Calculated properties

With DFT (r2SCAN), we obtain for an O atom (bonded to 1 In, 1 Ga and 2 Zn; 2.61 Å from the defect) at an O vacancy holding one H (charge -1; as H on metal; the missing O was bonded to 1 In, 2 Ga and 1 Zn; nearest metals Ga at 2.0 Å, Zn at 2.0 Å, Ga at 2.2 Å, In at 2.4 Å and Zn at 3.3 Å) in a-InGaZnO4 (remark: such values missed their lab check; a learned potential made the glass; it may ionize in a larger cell; metals trap two of the electrons, and in HSE06 such forms are almost never as stable as charge +1) a ¹⁷O quadrupolar coupling constant C_Q of 3.76 MHz and an asymmetry parameter of the nuclear quadrupole interaction of 0.66.
With DFT-PBEsol, we obtain for Ga migration by the vacancy mechanism in θ-Al2O3 (C2/m) (path: the lowest for long-range travel along one line, on Al's site, paired with a vacancy of Al, charge -3) (remark: a rival form or path lies close; not checked against measurements) a lowest eigenvalue of the saddle-point elastic dipole tensor relative to the orientation-averaged ground state (positive for lattice expansion) of -5.7 eV, a middle eigenvalue of ΔP = P_saddle − ⟨P_ground state⟩, with ⟨ ⟩ the average over orientations (positive for lattice expansion) of -4.4 eV and a highest principal value of the activation elastic dipole tensor (saddle point minus orientation-averaged ground state, positive for expansion) of 5.3 eV.